First-principles data

Within DFT-r2SCAN, the CaMg2Ga (010) surface (space group Cmcm, No. 63) (Ca termination above 2 Mg) is found to have a WF of 2.74 eV.